non-crystalline In–Ga–Zn oxide with [In]:[Ga]:[Zn] = 3:1:1, 11 O atoms (those within 4 Å of the defect) at an O vacancy holding one H (charge +1; as H on metal; the missing O was bonded to 4 In; nearest metals In at 2.1 Å, In at 2.3 Å, In at 2.3 Å, In at 2.5 Å and In at 3.1 Å); DFT-r2SCAN (remark: not checked against measurements; a learned potential made the glass; without the cell's charged background, about 0.2 eV higher per unit of positive charge); initial-state ⟨EB(defect) − EB(no defect)⟩ for the O 1s level of the same atoms: 0.05 eV
amorphous In-Ga-Zn oxide (In:Ga:Zn = 1:3:2), 13 O atoms (those within 4 Å of the defect) at interstitial H (charge -1; as H on metal; nearest metals Ga at 1.6 Å, Zn at 2.3 Å, Zn at 2.4 Å, Ga at 2.7 Å and Zn at 3.1 Å); DFT-r2SCAN (remark: not checked against measurements; a learned potential made the glass; usually not the lowest form at this charge; without the cell's charged background, about 0.2 eV higher per unit of positive charge); initial-state ⟨EB(defect) − EB(no defect)⟩ for the O 1s level of the same atoms: -0.15 eV